LAK gives ZrTa3AlC5 [R3m, no. 160] a D(E) averaged from about 0.2 eV below to about 0.2 eV above E_F of 0.199 states/eV per atom. rSCAN gives InBAs2 [R3m, no. 160] a D(E) averaged from about 0.2 eV below to about 0.2 eV above E_F of 0.052 states/eV per atom. r2SCAN meta-GGA predicts that Ru3Co2Ni [P4/mmm, no. 123] (in the unit cell of Fe3Co2Ni) has a D(E) averaged from about 0.2 eV below to about 0.2 eV above E_F of 0.972 states/eV per atom, a spin polarisation in the vicinity of the Fermi level of 2.46 % and a max. atomic spin moment m_s of 1.954 Bohr magnetons. r2SCAN meta-GGA predicts that Ir2GeSi2 [I4/mmm, no. 139] (biaxially strained by +0.75% in the (001) plane) has a D(E) averaged from about 0.2 eV below to about 0.2 eV above E_F of 0.369 states/eV per atom, a strain-induced change in total energy of 1.923 meV per atom and a mean in-plane stress σ_∥ (positive = tensile) of 2.419 GPa.